Computed values

We ran r2SCAN with spin–orbit coupling on FePt$_6$W [C2/m] and found that its μ$_{orb}$ of W (spins ∥ [3 0 $\bar{1}$]) is 0.024 Bohr magnetons, its μ$_{orb}$ of Fe (spins ∥ [3 0 $\bar{1}$]) is 0.110 Bohr magnetons, its m$_{orb}$(W) for M ∥ b is 0.017 Bohr magnetons and its m$_{orb}$(Fe) for M ∥ b is 0.086 Bohr magnetons.

We ran DFT (r2SCAN) on Au$_2$CoIrLa$_5$ [Cmc2$_1$] and found that its EFG tensor eigenvalue V$_{zz}$ for Ir is -8.89 ×10²¹ V/m² and its η$_Q$(Ir) is 0.77.

When FeCo2Pt6 [Fmmm] is calculated with r2SCAN with spin–orbit coupling, the MAE per unit volume is 2.76 MJ/m³, the magnetic anisotropy energy (MAE) is 0.73 meV per magnetic atom, the magnetic anisotropy field H$_K$ is 8.2 T, the magnetic hardness parameter κ is 2.21 and the theoretical (BH)_max is 141 kJ/m³.

We ran DFT (r2SCAN) on La4Ga [P-421c] and found that its magnitude of e²qQ/h at the Ga site is 21.1 MHz and its highest pure quadrupole resonance frequency of gallium is 10.6 MHz.

When Cl$_3$H$_3$NSc [P$\bar{1}$] is calculated with r2SCAN+rVV10 and r2SCAN, the valence-band Fröhlich constant is 5.30 and the polaron binding energy for holes is 213 meV.

We ran HSE06 with spin–orbit coupling on As$_2$Ca$_2$Mg [Cmc2$_1$] and found that its thermoelectric power of the undoped crystal parallel to the c axis at 900 K is 76 μV K⁻¹.

We ran DFT (r2SCAN) on topaz-type Al$_2$F$_2$GeO$_4$ and found that its hole effective mass including the polaron correction is 10 m_0.

We ran DFT (r2SCAN) on Zr3Fe2Cu [P4/mmm] and found that its A$_U$ is 1.1.

When interstitial K ($\mathrm{K_{i}}$) in baddeleyite-type HfO$_2$ (in the growth that favours it most) is calculated with r2SCAN with HSE06 band edges (remark: further charges may be stable), the formation energy (charge +1, Fermi level at VBM) is 1.63 eV and the formation energy (charge 0, Fermi level at VBM) is 6.55 eV.

When Hg$_2$MgZr [P4/mmm] is calculated with DFT (r2SCAN), the η$_Q$(Hg) is 0.00, the magnitude of e²qQ/h at the Hg site is 59.6 MHz and the highest pure quadrupole resonance frequency of mercury is 29.8 MHz.

We ran DFT (r2SCAN) on a neutral O vacancy ($\mathrm{Vac_{O}}$) in O$_4$VY [I4$_1$/amd] (O-rich) and found that its energy of formation is 5.7 eV.

We ran DFT (r2SCAN) on BaAu6Al [R-3m] and found that its magnitude of e²qQ/h at the Au site is 162 MHz and its highest pure quadrupole resonance frequency of gold is 81.2 MHz.

When Fe$_4$Hf$_5$Ru [P4/mmm] is calculated with r2SCAN with spin–orbit coupling, the MAE per unit volume is -0.85 MJ/m³ and the magnetic anisotropy energy (MAE) is -0.21 meV per magnetic atom.

When MoN (10$\bar{1}$0) [P6$_3$mc] on an AlGaAs$_2$ (001) [P$\bar{4}$m2] [zincblende (100)] substrate is calculated with r2SCAN+rVV10 (remark: this method failed a lab check: work of separation), the W$_{sep}$ is 1.17 J m⁻².

When AgAu$_3$La$_2$Zn$_4$ [P$\bar{4}$m2] is calculated with DFT (r2SCAN), the EFG tensor eigenvalue V$_{zz}$ for Ag is -0.32 ×10²¹ V/m².

We ran DFT (r2SCAN) on AuSc$_2$Si$_3$ [Fmmm] and found that its EFG tensor eigenvalue V$_{zz}$ for Au is 6.38 ×10²¹ V/m², its η$_Q$(Au) is 0.23, its magnitude of e²qQ/h at the Au site is 84.4 MHz and its highest pure quadrupole resonance frequency of gold is 42.6 MHz.

We ran HSE06 with spin–orbit coupling on conduction-band electrons in As$_4$GeHg$_2$Si [I$\bar{4}$] and found that its Seebeck coefficient at 900 K and a carrier concentration of 1e+18 cm⁻³ is -97 μV K⁻¹ and its Seebeck coefficient at 900 K and a carrier concentration of 1e+19 cm⁻³ is -90 μV K⁻¹.

We ran DFT (r2SCAN) on BiCs$_3$F$_7$ [Cm] and found that its net spin moment is 0.0 μ_B/atom.

When the 193Ir Mössbauer effect in Ge$_2$Ir$_3$Sc$_3$Si [P$\bar{6}$2m] is calculated with DFT (r2SCAN), the nuclear quadrupole splitting of Ir is 1.58 mm/s, the EFG tensor eigenvalue V$_{zz}$ for Ir is 10.2 ×10²¹ V/m² and the η$_Q$(Ir) is 0.16.

When CrMnRuSi [I$\bar{4}$m2] is calculated with DFT (r2SCAN), the mean Bader charge on chromium atoms is 0.69 e, the mean Bader charge on manganese atoms is 0.49 e, the mean Bader charge on ruthenium atoms is -0.83 e and the mean Bader charge on silicon atoms is -0.35 e.

We ran HSEsol on LaAuSb2 [P4/nmm] and found that its bulk elastic modulus is 78 GPa.

When the 189Os Mössbauer effect in Nb$_2$NiOsSn$_2$ [I$\bar{4}$2d] is calculated with DFT (r2SCAN), the electric quadrupole interaction parameter eQV_zz for osmium is 2.26 mm/s, the EFG tensor eigenvalue V$_{zz}$ for Os is 3.18 ×10²¹ V/m² and the η$_Q$(Os) is 0.00.

We ran hybrid DFT (HSE06) on the Ge 3d5/2 core level of SnGe [F-43m] and found that its binding energy E$_B$ (E$_F$ = 0) is 28.76 eV.

We ran r2SCAN with spin–orbit coupling on CoCr$_2$V$_3$ [P4/mmm] and found that its orbital contribution to the Cr magnetic moment with spins oriented along the c axis is -0.007 Bohr magnetons.